When an N vacancy with added F near the Al$_{2}$O$_{3}$/GaN(0001) interface (6.2 Å into the GaN from interface 2, the N face, (000-1), of GaN against Al2O3) is calculated with DFT-r2SCAN (remark: one site in one model; not checked against measurements), the binding energy (positive if bound) relative to interstitial F 5.1 Å into the GaN (Fermi level at the VBM of GaN) is 6.33 eV, the binding energy (positive if bound) relative to interstitial F 5.1 Å into the GaN (Fermi level at mid-gap of GaN) is 4.32 eV and the binding energy (positive if bound) relative to interstitial F 5.1 Å into the GaN (Fermi level at the CBM of GaN) is 2.58 eV.